Computed values

According to r²SCAN, LiCuSb (10-13) [P6_3mc] (remark: perhaps lowered by a distortion) has a surface energy σ of 0.56 J m⁻².
According to r²SCAN, the (112) surface of LiGa2Ge2 [I-42d] has a surface energy σ of 0.56 J m⁻².
At the PBEsol level, the (10-2) surface of MgAl3GeN5 [P21] shows a surface energy σ of 1.97 J m⁻².
At the r²SCAN level, LiGa3N3H (0001) [P3m1] (remark: may be polar) shows a surface energy σ of 1.22 J m⁻².
According to r²SCAN, Ga2Al3P3Se3 (110) [Pmc2_1] has a surface energy σ of 0.60 J m⁻².
At the r²SCAN level, ordered Sn0.5Ge0.25Si0.25 (001) [I-42d] shows a surface energy σ of 0.91 J m⁻².
According to r²SCAN, spinel ZnCo2O4 (211) (no spin) (remark: may be polar) has a surface energy σ of 2.33 J m⁻².
According to r²SCAN, Zr4CN3 (01-11) [P3m1] has a surface energy σ of 2.14 J m⁻².
At the r²SCAN level, the (0001) surface of Y3CuSnS7 [P63] (remark: may be polar) shows a surface energy σ of 0.79 J m⁻².
According to r²SCAN, PtZn4 (20-1) [Cm] has a surface energy σ of 1.26 J m⁻².
According to r²SCAN, the (101) surface of Cs2WO4 [Pnma] has a surface energy σ of 0.21 J m⁻².
At the r²SCAN level, CuGe2 (211) [Fm-3m] shows a surface energy σ of 0.61 J m⁻².
At the r²SCAN level, NaAuGe2Cl6 (210) [Pa-3] shows a surface energy σ of 0.12 J m⁻².
According to r2SCAN+rVV10, Sr6Ge5N2 (012) [Pmmn] has a surface energy σ of 0.88 J m⁻².
At the r²SCAN level, CsTi2SbO6 (11-20) [P6_3] shows a surface energy σ of 0.47 J m⁻².
According to r²SCAN, the (10-11) surface of GeSiC2 [P3m1] has a surface energy σ of 2.70 J m⁻².
At the r2SCAN+rVV10 level, SiPF7 (111) [P2_13] (another cut) shows a surface energy σ of 0.12 J m⁻².
At the PBEsol level, Ga2OF4 (100) [Cc] shows a surface energy σ of 0.67 J m⁻².
According to r²SCAN, Fe2GeS4 (211) [P-42m] has a surface energy σ of 0.54 J m⁻².
According to r²SCAN, Mo3C2 (10-1) [C2/m] has a surface energy σ of 1.75 J m⁻².
According to r²SCAN, W2OsN (20-21) [P-6m2] has a surface energy σ of 2.84 J m⁻².
According to r²SCAN, Li2MgNiO4 (121) [P2/c] (no spin) has a surface energy σ of 1.15 J m⁻².
According to r²SCAN, Ge3As4 (310) [Pnma] (remark: may be polar) has a surface energy σ of 0.46 J m⁻².
At the r²SCAN level, CaHgSi (310) [F-43m] shows a surface energy σ of 0.58 J m⁻².